DFT results

| compound | system | functional | remark | result |
|---|---|---|---|---|
| non-crystalline In–Ga–Zn oxide with [In]:[Ga]:[Zn] = 2:3:1 | In atom (neighbours O at 2.04, 2.11, 2.14, 2.20 and 2.25 Å; nearest metal Zn at 3.06 Å; 4.73 Å from the defect) at an O vacancy (charge +1; the missing O was bonded to 1 In, 1 Ga and 2 Zn; nearest metals Zn at 1.9 Å, Zn at 1.9 Å, Ga at 2.0 Å, In at 2.4 Å and In at 3.3 Å) | LAK on r2SCAN geometries | not checked against measurements; a learned potential made the glass; the structure isn't a minimum in HSE06; the isotropic part lacks core polarization; this form is never the stable one in HSE06 | isotropic hyperfine parameter a for In-115 42.3 MHz; ¹¹⁵In hyperfine coupling tensor principal component (smallest in magnitude) 41.9 MHz; second-strongest principal hyperfine coupling to the indium-115 nucleus 42.1 MHz; largest-magnitude principal value of the ¹¹⁵In hyperfine tensor 43.0 MHz |
| a Si dangling bond (backed by two N and one O) near the interface of Si2N2O on Si(001) | 3.4 Å into the amorphous Si2N2O from interface 2, total charge 0, reaction: Si• + NH3 → Si-NH2 + H | r²SCAN | one path at one site in one model; the bonds that change differ from those named; the released atom ends up bonded, not free; not checked against measurements | reverse activation energy 1.28 eV |
| amorphous Al2O3 film surface carrying 7.2 fluorine atoms per nm² | reaction Al(acac)2* + F* + Hacac(g) → Al(acac)3* + HF(g) at a top Al atom (originally bonded to 2 O and 2 F), lateral cell area of 1.11 nm² | r2SCAN+rVV10 | not checked against measurements; a state may be metastable; crowded by its periodic images; one patch of a glass that a learned potential made; the surface is metastable, as it has a lower form | reaction energy of the ligand uptake step 0.58 eV |
| CHCHC* → CHC* + CH* on Rh(211) | - | harmonic transition-state theory on optB88-vdW//rev-vdW-DF2 | the same calculation in rev-vdW-DF2 missed its lab check on barriers | log10 k_fwd (s⁻¹) at 200 °C 0.0; log10 k_fwd (s⁻¹) at 300 °C 2.3; log10 k_fwd (s⁻¹) at 400 °C 3.9; log₁₀(k_−1/s⁻¹), reverse step, per site with θ = 1 for each reacting adsorbate, T = 300 °C -0.9 |